Computed values

Q: What does AMSET without the carriers' screening of phonons (r2SCAN's bands fitted to HSE06's, with spin-orbit coupling) give for Mg1 Te5 Zn4 (P3m1)?
A: The best-to-worst-axis S²σ ratio at 900 K from AMSET, at the electron concentration that maximizes the best-axis S²σ is 40.4, the maximum n-type power factor along the best axis at 900 K (AMSET) is 21.2 μW/(cm K²), the electrical conductivity at an electron concentration of 10¹⁹ cm⁻³ and 900 K (AMSET) is 104 S/cm and the μ$_{e}$ (n = 10¹⁹ cm⁻³, 900 K, AMSET) is 65 cm² V⁻¹ s⁻¹.

Q: What does DFT (r2SCAN) give for Sn1 Sr2 (Pnma) (temperature: 900, carriers: electrons, doping: 19)?
A: The best-to-worst-axis S²σ ratio at 900 K from AMSET, at the electron concentration that maximizes the best-axis S²σ is 1.9, the maximum n-type thermoelectric figure of merit at 900 K for an assumed κ$_{L}$ is 0.71, the deformation potential constant E$_{1}$ for electrons is 2.3 eV, the high-frequency dielectric constant used as input to AMSET is 13.4 and the total (electronic + ionic) dielectric constant passed to AMSET is 23.7.